Computed values

| Formula | Symmetry | Method | Calculated VBM–CBM gap [eV] |
|---|---|---|---|
| tetragonal O4PtSi | I41md | hybrid DFT (HSE06) | 3.13 |
| orthorhombic Al3PSb2 | Imm2 | DFT (r2SCAN) | 1.17 |